First-principles data

revTPSS predicts that a (010)-oriented In2AlN3 surface (#44) (10.2-Å-thick slab) (remark: doubtful: it includes the strain energy of another functional's geometry) has an E_surf of 1.60 J m⁻². PBEsol gives a (100)-oriented PdNi3 surface (#59) (6.2-Å-thick slab) an E_surf of 1.98 J m⁻². PBEsol predicts that a (100)-oriented ordered FeSe0.5Te0.5 surface (#59) (3.9-Å-thick slab) has an E_surf of 0.35 J m⁻². PBE+D3(BJ) predicts that a (10-10)-oriented InAl2 surface (#164) (13.3-Å-thick slab) (remark: doubtful: it includes the strain energy of another functional's geometry) has an E_surf of 0.57 J m⁻². PBEsol gives the (100) facet of IrO2 (iridium oxide) (#136) (4.5-Å-thick slab) an E_surf of 2.12 J m⁻². PBE predicts that a (101)-oriented fct CoPt surface (13.1-Å-thick slab) has an E_surf of 1.70 J m⁻². r2SCAN predicts that the (010) surface of Ti6CN5 (C2/m) (13.6 Å film) (remark: doubtful: it includes the strain energy of another functional's geometry) has an E_surf of 2.87 J m⁻². PET-OMat-S (machine-learned potential) predicts that the (11-20) facet of Ca2N (dicalcium nitride) (#166) (3.6-Å-thick slab) has an E_surf of 0.49 J m⁻². PET-OMat-S (machine-learned potential) predicts that a (010)-oriented TiVCo2Si2 surface (#11) (5.5-Å-thick slab) has an E_surf of 2.61 J m⁻². PBE+D3 gives a (110)-oriented tetragonal silicon disulfide surface (13.4-Å-thick slab) (remark: doubtful: it includes the strain energy of another functional's geometry) an E_surf of 0.70 J m⁻². r2SCAN predicts that a (010)-oriented ordered In0.75Ga0.25P surface (#8) (8.2-Å-thick slab) has an E_surf of 0.71 J m⁻². MACE-MPA-0 (machine-learned potential) gives a (001)-oriented TiGeSi surface (#15) (10.9-Å-thick slab) an E_surf of 1.48 J m⁻². PBE gives a (100)-oriented HfTiN surface (#31) (7.9-Å-thick slab) an E_surf of 2.40 J m⁻². PBEsol gives a (110)-oriented zinc-blende ZnS surface (#216) (15.1-Å-thick slab) an E_surf of 0.53 J m⁻². r2SCAN gives a (100)-oriented GeSc2Se2Te2 surface (#44) (8.3-Å-thick slab) (remark: doubtful: it includes the strain energy of another functional's geometry) an E_surf of 0.23 J m⁻². PET-OMat-S (machine-learned potential) predicts that a (11-20)-oriented hR6-calcium disilicide surface (5.8-Å-thick slab) has an E_surf of 0.75 J m⁻². r2SCAN predicts that a (100)-oriented Y3Au2 surface (#127) (12.1-Å-thick slab) (remark: doubtful: it includes the strain energy of another functional's geometry) has an E_surf of 1.24 J m⁻². PBEsol predicts that a (11-20)-oriented Nb2CN surface (#166) (9.4-Å-thick slab) has an E_surf of 2.89 J m⁻². PBE predicts that a (111)-oriented TaAg3 surface (#221) (9.6-Å-thick slab) has an E_surf of 0.85 J m⁻². SCAN gives a (100)-oriented NbNO surface (#109) (7.8-Å-thick slab) (remark: doubtful: it includes the strain energy of another functional's geometry) an E_surf of 0.87 J m⁻². LDA gives a (11-20)-oriented Ga2AlAs3 surface (#156) (4.1-Å-thick slab) (remark: doubtful: it includes the strain energy of another functional's geometry) an E_surf of 0.70 J m⁻². r2SCAN gives a (010)-oriented TiPdSi2 surface (#26) (4.8-Å-thick slab) an E_surf of 1.26 J m⁻². SevenNet-0 (machine-learned potential) predicts that a (11-20)-oriented La2YLuO6 surface (#156) (5.6-Å-thick slab) has an E_surf of 1.09 J m⁻². r2SCAN predicts that the (110) facet of NbO (niobium monoxide) (#221) (7.9-Å-thick slab) has an E_surf of 2.43 J m⁻².